Simulation summary

bare NiSi(010), in the setting Pnma, whose b is the shortest axis, surface Si atom (bonded to 4 Ni and Si, and to N of the adsorbate; level with the adsorbate-free surface's top heavy atom; one of 2 alike) beside intact adsorbed benzotriazole, coverage 0.89 per nm² by r2SCAN+rVV10 (remark: the thin slab distorts; the surface is metastable, as it has a lower form) -> shortest bond length Si-Ni 2.25 Å, longest bond length Si-Ni 2.44 Å, bond length Si-Si 2.55 Å, bond length Si-N (to the adsorbate) 1.80 Å